Calculated properties

- gas-phase silyl group transfer between Nb(CH₃)₃Cl₂ and Si₂H₆ producing Nb(SiH₃)(CH₃)₂Cl₂ and SiH₃CH₃: r2SCAN-D4//ωB97X-D3(BJ) (remark: not checked against measurements) singlet TS enthalpy relative to isolated reactants (T = 298 K) 126.5 kJ/mol
- the gas-phase silylation Ni(acac)2 + SiH2Cl2 → Ni(SiHCl2)(acac) + Hacac, Hacac: acetylacetone (enol), acac: acetylacetonate: r2SCAN-D4//ωB97X-D3(BJ) (remark: not checked against measurements; the saddle lies below the separated products; a ground state's spin is unsure) transition-state enthalpy relative to the separated reactants at 298 K for the triplet pathway 94.1 kJ/mol
- gas-phase oxidative addition of CH₄ to Rh(CH₂CHCH₂)(CO)₂ to form RhH(CH₂CHCH₂)(CH₃)(CO)₂: r2SCAN-D4//ωB97X-D3(BJ) (remark: the same calculation in ωB97M-V missed its lab check on activation energies) singlet TS enthalpy relative to isolated reactants (T = 298 K) 148.4 kJ/mol
- the gas-phase protolysis Al(C2H5)F2 + HF → AlF3 + C2H6: r2SCAN-D4//ωB97X-D3(BJ) (remark: the same calculation in ωB97M-V missed its lab check on activation energies) singlet TS enthalpy relative to isolated reactants (T = 298 K) -41.1 kJ/mol
- the gas-phase abstraction Al(CH3CH(CH3)O)(CH3)2 + H → Al(CH3CH(CH3)O)(CH2)(CH3) + H2: ωB97M-V//ωB97X-D3(BJ) (remark: this method missed its lab check on activation energies) activation enthalpy at 298 K relative to the separated reactants on the doublet surface 30.8 kJ/mol
- AlH(CH₃)₂(g) + CH₃C(O)OH(g) → AlH(CH₃C(O)O)(CH₃)(g) + CH₄(g): r2SCAN-D4//ωB97X-D3(BJ) (remark: the same calculation in ωB97M-V missed its lab check on activation energies) singlet TS enthalpy relative to isolated reactants (T = 298 K) -103.3 kJ/mol
- the gas-phase ligand exchange AlHCl2 + SiH4 → AlH2Cl + SiH3Cl: ωB97M-V//ωB97X-D3(BJ) (remark: not checked against measurements) singlet TS enthalpy relative to isolated reactants (T = 298 K) 76.4 kJ/mol
- gas-phase oxidative addition Rh(MeCp) + CH3CH2I → Rh(C2H5)(MeCp)I: r2SCAN-D4//ωB97X-D3(BJ) (remark: the same calculation in ωB97M-V missed its lab check on activation energies; backside and radical paths weren't searched) transition-state enthalpy relative to the separated reactants at 298 K for the triplet pathway -92.7 kJ/mol
- vapor-phase conversion of Ga(CH₃)₃ and SiF₄ into Ga(CH₃)₂F and SiF₃CH₃ by exchange of ligands: PW6B95-D3(BJ)//ωB97X-D3(BJ) (remark: not checked against measurements) singlet TS enthalpy relative to isolated reactants (T = 298 K) 63.7 kJ/mol
- vapor-phase conversion of WOF₄ and SiCl(CH₃)₃ into WOClF₃ and SiF(CH₃)₃ by exchange of ligands: PBE0-D3(BJ)//ωB97X-D3(BJ) (remark: not checked against measurements) singlet TS enthalpy relative to isolated reactants (T = 298 K) 60.2 kJ/mol
- vapor-phase conversion of CrO₂Cl₂ and SiH(CH₃)₃ into CrH(O)₂Cl and SiCl(CH₃)₃ by exchange of ligands: PW6B95-D3(BJ)//ωB97X-D3(BJ) (remark: not checked against measurements) singlet TS enthalpy relative to isolated reactants (T = 298 K) 64.5 kJ/mol
- vapor-phase conversion of Pt(CH₃)₂(CO)₂ and SiCl(CH₃)₃ into Pt(CH₃)Cl(CO)₂ and Si(CH₃)₄ by exchange of ligands: ωB97M-V//ωB97X-D3(BJ) (remark: not checked against measurements) singlet TS enthalpy relative to isolated reactants (T = 298 K) 199.3 kJ/mol
- gas-phase abstraction Ru(C2H5)Cp(CO)2 + O → Ru(C2H4)Cp(CO)2 + OH: PW6B95-D3(BJ)//ωB97X-D3(BJ) (remark: the same calculation in ωB97M-V missed its lab check on activation energies) transition-state enthalpy relative to the separated reactants at 298 K for the triplet pathway -9.8 kJ/mol
- homogeneous gas-phase protolytic reaction between ZrCl₂F₂ and HF producing ZrClF₃ and HCl: ωB97M-V//ωB97X-D3(BJ) (remark: this method missed its lab check on activation energies) singlet TS enthalpy relative to isolated reactants (T = 298 K) -9.8 kJ/mol
- the gas-phase protolysis Al(CH3)(NH2)2 + NH3 → Al(NH2)3 + CH4: PW6B95-D3(BJ)//ωB97X-D3(BJ) (remark: the same calculation in ωB97M-V missed its lab check on activation energies) singlet TS enthalpy relative to isolated reactants (T = 298 K) 47.6 kJ/mol
- the gas-phase ligand exchange Ru(Me-amd)2(CO)2 + SiH(CH3)3 → RuH(Me-amd)(CO)2 + Si(CH3)3(N(C(CH3)(NCH3))(CH3)), Me-amd: N,N'-dimethylacetamidinate: PBE0-D3(BJ)//ωB97X-D3(BJ) (remark: not checked against measurements; part of the path wasn't followed, so the barrier may be higher) singlet TS enthalpy relative to isolated reactants (T = 298 K) 80.4 kJ/mol
- abstraction RhH(PF₃)₄(g) + Cl(g) → Rh(PF₃)₄(g) + HCl(g): PW6B95-D3(BJ)//ωB97X-D3(BJ) (remark: the same calculation in ωB97M-V missed its lab check on activation energies) activation enthalpy at 298 K relative to the separated reactants on the doublet surface -71.1 kJ/mol
- the gas-phase protolysis TaH2(NH2)Cp2 + NH3 → TaH(NH2)2Cp2 + H2: PW6B95-D3(BJ)//ωB97X-D3(BJ) (remark: the same calculation in ωB97M-V missed its lab check on activation energies) singlet TS enthalpy relative to isolated reactants (T = 298 K) 128.7 kJ/mol
- vapor-phase conversion of AlH(CH₃)₂ and SiCl(CH₃)₃ into AlH(CH₃)Cl and Si(CH₃)₄ by exchange of ligands: CCSD(T)//ωB97X-D3(BJ) (remark: not checked against measurements) singlet TS enthalpy relative to isolated reactants (T = 298 K) 92.6 kJ/mol
- gas-phase insertion pathway from Nb(CH₃)₃Cl₂ + SiCl₂ to Nb(SiCl₂CH₃)(CH₃)₂Cl₂: ωB97M-V//ωB97X-D3(BJ) (remark: this method missed its lab check on activation energies; a lower saddle may exist) singlet TS enthalpy relative to isolated reactants (T = 298 K) 9.9 kJ/mol
- homogeneous gas-phase protolytic reaction between Ti(CH₃)Cl₃ and N₂H₄ producing Ti(NH₂NH)Cl₃ and CH₄: CCSD(T)//ωB97X-D3(BJ) (remark: the same calculation in ωB97M-V missed its lab check on activation energies; its basis overbinds saddles with such heavy atoms, so the barrier is probably too low) singlet TS enthalpy relative to isolated reactants (T = 298 K) 20.0 kJ/mol
- protonolysis channel of the gas-phase SnCl₄ + (CH₃)₃CNH₂ reaction leading to Sn((CH₃)₃CNH)Cl₃ + HCl: PBE0-D3(BJ)//ωB97X-D3(BJ) (remark: the same calculation in ωB97M-V missed its lab check on activation energies; the saddle lies below the separated products) singlet TS enthalpy relative to isolated reactants (T = 298 K) 26.1 kJ/mol
- vapor-phase conversion of Sn(CH₃)₄ and SiH₂Cl₂ into Sn(CH₃)₃Cl and SiH₂ClCH₃ by exchange of ligands: ωB97M-V//ωB97X-D3(BJ) (remark: not checked against measurements; part of the path wasn't followed, so the barrier may be higher) singlet TS enthalpy relative to isolated reactants (T = 298 K) 144.0 kJ/mol
- gas-phase protolysis Ti(N(CH3)2)3Cp + N2H4 → Ti(N(CH3)2)3(NH2NH) + CpH: PW6B95-D3(BJ)//ωB97X-D3(BJ) (remark: the same calculation in ωB97M-V missed its lab check on activation energies; part of the path wasn't followed, so the barrier may be higher) singlet TS enthalpy relative to isolated reactants (T = 298 K) 88.0 kJ/mol